Al₄RhSrSi₂ [P4/mmm, No. 123]; r2SCAN; enthalpy of formation: -0.58 eV atom⁻¹
Sn₃TlRb₂I₉ [P4/mmm, No. 123]; optB86b-vdW; enthalpy of formation: -0.73 eV atom⁻¹
ICl [P2₁/c, No. 14]; r2SCAN+rVV10; enthalpy of formation: -0.25 eV atom⁻¹ [expt.: formation enthalpy = -8 kcal/mol (298 K)]
AuCs [Pnma, No. 62]; r2SCAN+rVV10; enthalpy of formation: -0.32 eV atom⁻¹
MoV₄O₁₃ [P1, No. 1], spin polarization neglected; r2SCAN; enthalpy of formation: -2.36 eV atom⁻¹
Hg₃CuMg₅ [P-62m, No. 189]; r2SCAN; enthalpy of formation: -0.11 eV atom⁻¹
TaCs₂O₃F [I4mm, No. 107]; r2SCAN+rVV10; enthalpy of formation: -2.90 eV atom⁻¹
LaSi [Cmcm, No. 63]; r2SCAN; enthalpy of formation: -0.81 eV atom⁻¹ [expt.: LaSi (Pnma): formation enthalpy = -130 kJ/mol (298 K)]
SnPdMgLi [F-43m, No. 216]; PBEsol; enthalpy of formation: -0.61 eV atom⁻¹
GaTiZr [P6₃/mmc, No. 194]; PBEsol; enthalpy of formation: -0.41 eV atom⁻¹
SrBrO2(ClO2) [Cm]; r2SCAN; enthalpy of formation: -0.84 eV atom⁻¹
AlScCuO₄ [Cm, No. 8]; r2SCAN; enthalpy of formation: -2.68 eV atom⁻¹
LiGe2S [P-3m1]; HSE06; enthalpy of formation: -0.62 eV atom⁻¹
BiLiO₂ [Ibam, No. 72]; r2SCAN+D4; enthalpy of formation: -1.63 eV atom⁻¹
Ba2TiWS6 [P-3m1]; r2SCAN+rVV10; enthalpy of formation: -1.68 eV atom⁻¹
Chevrel phase Mo₆CdS₈; r2SCAN; enthalpy of formation: -0.80 eV atom⁻¹
CaRbF₃ [Pnma, No. 62]; vdW-DF3-opt2; enthalpy of formation: -3.63 eV atom⁻¹
Pb₂AuLa [P4/nmm, No. 129]; PBE; enthalpy of formation: -0.51 eV atom⁻¹
CeRb₂Br₆ [Fm-3m, No. 225]; r2SCAN+rVV10; enthalpy of formation: -1.92 eV atom⁻¹
BiSbO₂I₂ [Cm, No. 8]; r2SCAN+rVV10; enthalpy of formation: -1.02 eV atom⁻¹
WMgP₂ [P6₃/mmc, No. 194]; r2SCAN; enthalpy of formation: -0.50 eV atom⁻¹
YBC [Pnnm, No. 58]; r2SCAN; enthalpy of formation: -0.58 eV atom⁻¹
NaZrO₅P [C2/c, No. 15]; r2SCAN; enthalpy of formation: -2.94 eV atom⁻¹
WMgO₄ [Pbcn, No. 60]; r2SCAN+rVV10; enthalpy of formation: -2.64 eV atom⁻¹ [expt.: WMgO4 (P2/c): formation enthalpy = -345.2 kcal/mol (298 K)]